Computed values

Calculations on an added aluminum atom in amorphous SiO2 of low density (averaged over the lowest-energy site in each cell) with r2SCAN+rVV10 on r2SCAN geometries (remark: not checked against measurements; the glass is a bond-switching model; charge or spin leaves the guest in some cells) yield a (2+/+) double donor level above the valence band of 1.42 eV.

With DD-RSH-CAM, we obtain for the Ge_Ca defect in fluorite calcium difluoride (remark: the host's gap may be too wide) a (3−/4−) transition level above the valence band of 12.01 eV and a (3−/4−) transition level below the conduction band of 1.33 eV.

Calculations on the Co_B defect in zinc-blende boron monophosphide (F-43m) with HSE06 (remark: less sure for a partly filled d or f shell; this method missed its lab check) yield a (+/0) donor level above the valence band of 0.54 eV, a (+/0) donor level below the conduction band of 1.42 eV, a (0/−) acceptor level above the valence band of 1.06 eV and a (0/−) acceptor level below the conduction band of 0.91 eV.

Calculations on a nearest-neighbor Mg_Hf–Si_Hf pair in polar orthorhombic hafnium(IV) oxide (Pca2_1) (energetically preferred configuration in each charge state) with r²SCAN (remark: its two charges lie on unlike sites or axes; not checked against measurements) yield a (2−/3−) triple acceptor level above the valence band of 4.30 eV, a pressure coefficient of the (-2/-3) transition level relative to the valence band maximum of 55 meV/GPa and a pressure coefficient of the depth of the (-2/-3) charge transition level below the conduction band edge of -44 meV/GPa.